1. +0.8%-strained cobalt (0001) surface with adsorbed O atoms: r2SCAN (VASP, free layers: 2, k points: 12, layers: 4) adsorption energy of atomic oxygen at 1/4 monolayer coverage -2.78 eV, adsorption energy of oxygen on increasing the coverage from 1/4 to 1/2 ML -1.91 eV, differential O adsorption energy from 1/2 to 1 ML -1.07 eV, work function shift at 1/4 ML coverage 0.57 eV
2. O on Al–Mg–Al(111) under +10.8% strain: PET-MAD (a learned potential) adsorption energy of atomic oxygen at 1/4 monolayer coverage -5.27 eV, adsorption energy of oxygen on increasing the coverage from 1/4 to 1/2 ML -5.65 eV, differential O adsorption energy from 1/2 to 1 ML -6.39 eV, wavenumber of the perpendicular mode of adsorbed O at 1/4 ML 324 cm-1
3. +1.5%-strained niobium (110) surface with adsorbed O atoms: r2SCAN (our DFT code, free layers: 2, layers: 4) adsorption energy of atomic oxygen at 1/4 monolayer coverage -5.12 eV, adsorption energy of oxygen on increasing the coverage from 1/4 to 1/2 ML -4.81 eV, differential O adsorption energy from 1/2 to 1 ML -4.11 eV, wavenumber of the perpendicular mode of adsorbed O at 1/4 ML 473 cm-1
4. O adsorbed on monolayer Al on Ir/Rh(111) under -2.5% strain: PET-MAD (a learned potential) adsorption energy of atomic oxygen at 1/4 monolayer coverage -5.21 eV, adsorption energy of oxygen on increasing the coverage from 1/4 to 1/2 ML -5.34 eV, differential O adsorption energy from 1/2 to 1 ML -5.64 eV, wavenumber of the perpendicular mode of adsorbed O at 1/4 ML 514 cm-1
5. oxygen on a monolayer of Ni on Ru(0001) at -3.5% strain: PET-MAD (a learned potential) adsorption energy of atomic oxygen at 1/4 monolayer coverage -3.63 eV, adsorption energy of oxygen on increasing the coverage from 1/4 to 1/2 ML -3.00 eV, differential O adsorption energy from 1/2 to 1 ML -1.65 eV, wavenumber of the perpendicular mode of adsorbed O at 1/4 ML 451 cm-1
6. O adsorbed on monolayer Pt on Ag/Ti(0001) under -2% strain: PET-MAD (a learned potential) adsorption energy of atomic oxygen at 1/4 monolayer coverage -2.37 eV, adsorption energy of oxygen on increasing the coverage from 1/4 to 1/2 ML -1.45 eV, differential O adsorption energy from 1/2 to 1 ML 0.0262 eV, wavenumber of the perpendicular mode of adsorbed O at 1/4 ML 388 cm-1
7. oxygen adlayer on Sc(0001): BEEF-vdW (Quantum ESPRESSO, free layers: 2, layers: 4) adsorption energy of atomic oxygen at 1/4 monolayer coverage -6.32 eV, adsorption energy of oxygen on increasing the coverage from 1/4 to 1/2 ML -6.31 eV, work function shift at 1/4 ML coverage 0.14 eV, wavenumber of the perpendicular mode of adsorbed O at 1/4 ML 286 cm-1
8. oxygen on a monolayer of Ru on Ir(111) at +8% strain: BEEF-vdW (Quantum ESPRESSO) adsorption energy of atomic oxygen at 1/4 monolayer coverage -3.00 eV, adsorption energy of oxygen on increasing the coverage from 1/4 to 1/2 ML -2.32 eV, work function shift at 1/4 ML coverage 0.26 eV, wavenumber of the perpendicular mode of adsorbed O at 1/4 ML 384 cm-1
9. atomic oxygen on the Mo monolayer supported on Rh/Os(0001): the mean of r2SCAN and BEEF-vdW adsorption energy of atomic oxygen at 1/4 monolayer coverage -4.16 eV, adsorption energy of oxygen on increasing the coverage from 1/4 to 1/2 ML -4.06 eV, differential O adsorption energy from 1/2 to 1 ML -3.64 eV, work function shift at 1/4 ML coverage -0.09 eV, wavenumber of the perpendicular mode of adsorbed O at 1/4 ML 514 cm-1, energy to exchange the top two layers with adsorbed oxygen 0.64 eV per atom
10. O/Rh(1 ML)/Ru(0001) (ε = +3%): the mean of r2SCAN and BEEF-vdW adsorption energy of atomic oxygen at 1/4 monolayer coverage -1.90 eV, adsorption energy of oxygen on increasing the coverage from 1/4 to 1/2 ML -1.39 eV, differential O adsorption energy from 1/2 to 1 ML -0.924 eV, work function shift at 1/4 ML coverage 0.47 eV, wavenumber of the perpendicular mode of adsorbed O at 1/4 ML 420 cm-1, energy to exchange the top two layers with adsorbed oxygen -0.029 eV per atom
11. O/Co(1 ML)/Rh(111) (ε = +1%): r2SCAN (our DFT code) adsorption energy of atomic oxygen at 1/4 monolayer coverage -3.11 eV, adsorption energy of oxygen on increasing the coverage from 1/4 to 1/2 ML -2.61 eV, differential O adsorption energy from 1/2 to 1 ML -1.52 eV, work function shift at 1/4 ML coverage 0.50 eV
12. O/Zn(1 ML)/Re(0001) (ε = +3%): PET-MAD (a learned potential) adsorption energy of atomic oxygen at 1/4 monolayer coverage -3.35 eV, adsorption energy of oxygen on increasing the coverage from 1/4 to 1/2 ML -3.34 eV, differential O adsorption energy from 1/2 to 1 ML -1.46 eV, wavenumber of the perpendicular mode of adsorbed O at 1/4 ML 355 cm-1
13. O* on the Mo(110)-supported Tc monolayer: the mean of r2SCAN and BEEF-vdW adsorption energy of atomic oxygen at 1/4 monolayer coverage -3.72 eV, adsorption energy of oxygen on increasing the coverage from 1/4 to 1/2 ML -3.05 eV, differential O adsorption energy from 1/2 to 1 ML -2.79 eV, work function shift at 1/4 ML coverage 0.41 eV, wavenumber of the perpendicular mode of adsorbed O at 1/4 ML 479 cm-1, energy to exchange the top two layers with adsorbed oxygen -0.070 eV per atom
14. O* on the Ru(0001)-supported Al monolayer: HSE06 (our DFT code) adsorption energy of atomic oxygen at 1/4 monolayer coverage -4.38 eV, adsorption energy of oxygen on increasing the coverage from 1/4 to 1/2 ML -4.37 eV, differential O adsorption energy from 1/2 to 1 ML -4.76 eV, work function shift at 1/4 ML coverage 0.48 eV
15. O on Al–Rh–Al(111) under -4.5% strain: r2SCAN (our DFT code, four layers) adsorption energy of atomic oxygen at 1/4 monolayer coverage -4.52 eV, adsorption energy of oxygen on increasing the coverage from 1/4 to 1/2 ML -4.51 eV
16. O on Ni–Cu–Ni(111) under +2% strain: PET-MAD (a learned potential) adsorption energy of atomic oxygen at 1/4 monolayer coverage -3.84 eV, adsorption energy of oxygen on increasing the coverage from 1/4 to 1/2 ML -2.80 eV, differential O adsorption energy from 1/2 to 1 ML -1.08 eV, wavenumber of the perpendicular mode of adsorbed O at 1/4 ML 528 cm-1